Simulation summary

iron rhodium oxide (FeRh<sub>2</sub>O<sub>6</sub>) in No. 162; r2SCAN+U; DOS at E<sub>F</sub>: 0.39 per eV per atom